HSE06 on r2SCAN geometries gives an O atom (bonded to 1 In, 1 Ga and 1 Zn; 2.68 Å from the defect) at an O vacancy holding two H (charge 0; as two H on metals; the missing O was bonded to 2 In and 1 Zn; nearest metals In at 2.1 Å, In at 2.5 Å, Zn at 2.5 Å, Zn at 2.6 Å and Zn at 3.7 Å) in amorphous InGaZnO4 of low density (4.75 g/cm³) (remark: such values missed their lab check; a learned potential made the glass) a quadrupole coupling C_Q of ¹⁷O of 5.18 MHz.